Q: What does r2SCAN give for IrPt2 in I4/mmm?
A: The absorption of a small sphere in water (400 to 700 nm) is 8.9 μm²/μm³ and the absorption of a small sphere in water (700 to 1350 nm) is 1.7 μm²/μm³.

Task: estimate the r2SCAN result for ordered Mg₂.₅Zn₀.₅In₄ in #82.
Answer: absorption of a small sphere in water (400 to 700 nm) 5.9 μm²/μm³ and absorption of a small sphere in water (700 to 1350 nm) 1.6 μm²/μm³

Q: What does r2SCAN give for FePt4 in R-3m?
A: The absorption of a small sphere in water (400 to 700 nm) is 12 μm²/μm³ and the absorption of a small sphere in water (700 to 1350 nm) is 2.6 μm²/μm³.

Task: estimate the r2SCAN result for PtRh₈La₃ in #166.
Answer: absorption of a small sphere in water (400 to 700 nm) 13 μm²/μm³ and absorption of a small sphere in water (700 to 1350 nm) 3.2 μm²/μm³

Task: estimate the r2SCAN result for Ag₄Pt in #166.
Answer: absorption of a small sphere in water (400 to 700 nm) 32 μm²/μm³ and absorption of a small sphere in water (700 to 1350 nm) 1.9 μm²/μm³

Q: What does r2SCAN give for Zn₁₂Ni₅Ba₂ in #166?
A: The absorption of a small sphere in water (400 to 700 nm) is 15 μm²/μm³ and the absorption of a small sphere in water (700 to 1350 nm) is 5.8 μm²/μm³.

Task: estimate the r2SCAN result for Au₇Cu₅Y in #44.
Answer: absorption of a small sphere in water (400 to 700 nm) 23 μm²/μm³ and absorption of a small sphere in water (700 to 1350 nm) 2.8 μm²/μm³

Task: estimate the r2SCAN result for Sr2Pd3PtZn4 in P-4m2.
Answer: absorption of a small sphere in water (400 to 700 nm) 27 μm²/μm³ and absorption of a small sphere in water (700 to 1350 nm) 4.2 μm²/μm³

Q: What does r2SCAN give for Zn₄Mg₇Ca₃ in #12?
A: The absorption of a small sphere in water (400 to 700 nm) is 20 μm²/μm³ and the absorption of a small sphere in water (700 to 1350 nm) is 2.5 μm²/μm³.

Task: estimate the r2SCAN result for Zn₆Au₂Sr in #123.
Answer: absorption of a small sphere in water (400 to 700 nm) 11 μm²/μm³ and absorption of a small sphere in water (700 to 1350 nm) 3.6 μm²/μm³

Task: estimate the r2SCAN result for Sc₈Ge₃SiTe₄ in #166.
Answer: absorption of a small sphere in water (400 to 700 nm) 14 μm²/μm³ and absorption of a small sphere in water (700 to 1350 nm) 4.6 μm²/μm³

Task: estimate the r2SCAN result for Al₂NiHf₆ in #189.
Answer: absorption of a small sphere in water (400 to 700 nm) 15 μm²/μm³ and absorption of a small sphere in water (700 to 1350 nm) 5.8 μm²/μm³

Q: What does r2SCAN give for SnLaGe in #63?
A: The absorption of a small sphere in water (400 to 700 nm) is 16 μm²/μm³ and the absorption of a small sphere in water (700 to 1350 nm) is 5.6 μm²/μm³.

Q: What does r2SCAN give for InPd₂Mg in #123?
A: The absorption of a small sphere in water (400 to 700 nm) is 36 μm²/μm³ and the absorption of a small sphere in water (700 to 1350 nm) is 1.8 μm²/μm³.

Task: estimate the r2SCAN result for Sc₂BaS₃ in #164.
Answer: absorption of a small sphere in water (400 to 700 nm) 25 μm²/μm³ and absorption of a small sphere in water (700 to 1350 nm) 25 μm²/μm³

Task: estimate the r2SCAN result for Al₄Ag₄Ca₃ in #217.
Answer: absorption of a small sphere in water (400 to 700 nm) 20 μm²/μm³ and absorption of a small sphere in water (700 to 1350 nm) 4.5 μm²/μm³